First-principles data

Crystal  Space group  Functional  Result
Rb₅Au₂Te  #140  r2SCAN  mean atoms-in-molecules (AIM) basin volume for Rb 34.6 Å^3; mean atoms-in-molecules (AIM) basin volume for Au 48.2 Å^3; mean atoms-in-molecules (AIM) basin volume for Te 71.8 Å^3
ZrPd₆Si₄  #187  r2SCAN  ε_2^inter(3 eV) 15; ε_2^inter(5 eV) 8.4
TiInBi  Ima2  r2SCAN  plasma frequency 3.06 eV; √⟨v_F²⟩ 3.65 ×10⁵ m/s; ρ_0 × λ 20.5 ×10⁻¹⁶ Ω m²; minimum unscreened plasma frequency 2.55 eV; maximum plasma frequency 3.47 eV; ρλ along the most favorable axis 16.3 ×10⁻¹⁶ Ω m²
CsRb₂Ga₃F₁₂  #166  r2SCAN  energy spacing of the two uppermost valence bands 0.00 eV